## HZO (#7), W–vacancy defect pair (W_Hf–V_O), polar orthorhombic phase, Hf and Zr in alternate (001) planes, charge 0, spin 1, on the O site with 2 Hf and 2 Zr at a mean 2.19 Å, about C1 symmetry, nucleus: Hf with 7 O at 2.05 to 2.25 Å, 3.49 Å from the atom with the most spin
HSE06 results
remark: hardly checked against measurements for such a metal; the isotropic part lacks core polarization
¹⁷⁷Hf principal hyperfine coupling constant (smallest in magnitude): 6.70 MHz
¹⁷⁷Hf principal hyperfine coupling constant (middle by magnitude): 7.04 MHz
¹⁷⁷Hf principal hyperfine coupling constant (largest in magnitude): 8.07 MHz

## dinickel silicide (#62), isolated 0.92 nm thick (010) slab, 5-layer slab at 300 K, current in the [100] direction
PBEsol on rescaled r²SCAN geometries results
remark: not checked against measurements
ballistic conductance per unit width at E − EF = -0.2 eV: 5.02 G₀/nm
ballistic conductance per unit width at E − EF = -0.1 eV: 5.06 G₀/nm
ballistic conductance per unit width at E − EF = +0.1 eV: 9.71 G₀/nm
ballistic conductance per unit width at E − EF = +0.2 eV: 9.37 G₀/nm

## Co(CO) adsorbed on Al/Co-terminated CoAl(110) precovered with 6.6 CO per nm², 0.91 nm² cell
r²SCAN+rVV10//rev-vdW-DF2 results
remark: the same calculation in rev-vdW-DF2 missed its lab check on clean surfaces; the energy of spin polarization is rev-vdW-DF2's; the slab's lower magnetic state isn't used
change in adsorption energy relative to the clean surface (positive = weaker binding): 0.55 eV

## indium zinc oxide (amorphous, 5 In per 1 Zn), O atom (neighbours In at 2.08 Å (which has 4 O), In at 2.10 Å (5 O), In at 2.17 Å (6 O); 2.49 Å from the defect) at interstitial H (charge -1; as H on metal; nearest metals In at 1.8 Å, In at 1.9 Å, In at 2.1 Å, Zn at 3.1 Å and In at 3.4 Å)
LAK on r²SCAN geometries results
remark: such values missed their lab check; a learned potential made the glass; the structure isn't a minimum in HSE06; usually not the lowest form at this charge
C_Q(¹⁷O): 5.04 MHz
ηQ: 0.35

## zinc-blende GaAs (F-43m), Ta on Ga's site, charge +1, spin 1/2, about D2d symmetry, nucleus: Ga with 4 As at 2.45 Å, 8.02 Å from the atom with the most spin, mean of 8 alike
HSE06 results
remark: the isotropic part lacks core polarization
⁶⁹Ga principal hyperfine coupling constant (smallest in magnitude): 3.95 MHz
⁶⁹Ga A-tensor eigenvalue of intermediate magnitude: 4.00 MHz
gallium-69 hyperfine parameter along the principal axis of strongest coupling: 4.61 MHz

## wurtzite gallium nitride, B–Li defect pair (B_Ga–Li_Ga), charge -1, spin 1/2, about C1 symmetry, nucleus: N with 1 B at 1.61 Å and 2 Ga at 2.01 to 2.02 Å, with the most spin
r²SCAN on HSE06 geometries results
e²Qq/h (¹⁴N): 3.54 MHz
spin-up minus spin-down electron count in the atom's Voronoi cell: 0.766 electrons

## Co (Fm-3m), adsorbed atomic N on the (111) surface, unreconstructed, with the B step (close-packed, with a triangular microfacet), on the vicinal (332) surface with terraces 11.3 Å wide, one N per 7.3 Å of step, with N at the step, in an hcp hollow, bonded to 1 Co of the step's edge and 2 Co of the terrace
PBEsol results
remark: not checked against measurements; on a coarse k-mesh; may be a saddle
energy relative to the most stable step site: 0.22 eV

## tetragonal (P42/nmc) Hf0.5Zr0.5O2 with Pr on 6.25% of the cation sites and compensating vacancies on 1.56% of the O sites, stress-free, one quasi-random Hf15Zr15Pr2O63 cell
LDA results
remark: the same calculation in r2SCAN+rVV10 missed its lab check; the tetragonal cell is distorted, and is tetragonal only on average
total energy difference with respect to the polar Pca2_1 polymorph: 6.7 meV per formula unit